Ta2Cu3 (space group I4/mmm) was studied in r2SCAN meta-GGA, where its ΔE_f equals 0.13 eV atom⁻¹.